First-principles data

According to HSE06, the Mg(Ga)-Fe(Ga) complex in wurtzite gallium mononitride in P6_3mc, #186 (most stable configuration of each charge state) (remark: not checked against measurements) has a variation in defect formation energy with Fermi level at the top of the valence band, charge state -1, isotropic volume change of -1.5% of 74 meV, a variation in defect formation energy with Fermi level at the top of the valence band, charge state -1, isotropic volume change of +1.5% of -76 meV, a change in defect formation energy at -2% biaxial strain in the (001) plane for charge state -1, with the Fermi level at the VBM of 108 meV, a change in defect formation energy at +2% biaxial strain in the (001) plane for charge state -1, with the Fermi level at the VBM of -293 meV, a formation enthalpy change of the defect in charge state -1 with uniaxial loading along [100] to -1% strain, preferred orientation, Fermi energy at the valence-band edge of -18 meV and a formation enthalpy change of the defect in charge state -1 with uniaxial loading along [100] to +1% strain, preferred orientation, Fermi energy at the valence-band edge of -62 meV. According to HSE06, the S(O)-Fe(Ga) complex in beta-gallium sesquioxide in C2/m, #12 (most stable configuration of each charge state) (remark: the supercell may bias an open shell's anisotropy; not checked against measurements) has a variation in defect formation energy with Fermi level at the top of the valence band, charge state +2, isotropic volume change of -1.5% of 208 meV, a variation in defect formation energy with Fermi level at the top of the valence band, charge state +2, isotropic volume change of +1.5% of -208 meV, a change in defect formation energy at -2% biaxial strain in the (001) plane for charge state +2, with the Fermi level at the VBM of 262 meV, a change in defect formation energy at +2% biaxial strain in the (001) plane for charge state +2, with the Fermi level at the VBM of -61 meV, a change in defect formation energy at -1% strain under uniaxial stress along [100], charge state +2, Fermi level at the VBM of -26 meV and a change in defect formation energy at +1% strain under uniaxial stress along [100], charge state +2, Fermi level at the VBM of 31 meV. According to HSE06, Al on Hf's site next to Y on Hf's site in HfO2 in Pca21 (in its lowest form at each charge) (remark: not checked against measurements) has a formation energy relative to the unstrained crystal at -1.5% hydrostatic volume strain, defect charge 0 of 134 meV, a formation energy relative to the unstrained crystal at +1.5% hydrostatic volume strain, defect charge 0 of -142 meV, a change in defect formation energy at -2% biaxial strain in the (001) plane for charge state 0 of 113 meV, a change in defect formation energy at +2% biaxial strain in the (001) plane for charge state 0 of -221 meV, a ΔEf (q = 0) at -1% strain under uniaxial stress along [100] of -10 meV and a ΔEf (q = 0) at +1% strain under uniaxial stress along [100] of -3 meV.